Computed values

Crystal, System, Functional, "Shortest interfacial Al–Ru bond, adsorbate Al to surface Ru [angstrom]", "Shortest interfacial O–Ru bond, adsorbate O to surface Ru [angstrom]", "Shortest interfacial H–Ru bond, adsorbate H to surface Ru [angstrom]", Longest C-C bond length in the adsorbate [angstrom], d_max(Al-O) within the adsorbate [angstrom], Internal C-O bond length of the adsorbate [angstrom]
AlH2(acac)/Ru(0001) adsorption system, acac: acetylacetonate, rev-vdW-DF2, 2.46, 2.31, 1.69, 1.50, 1.86, 1.30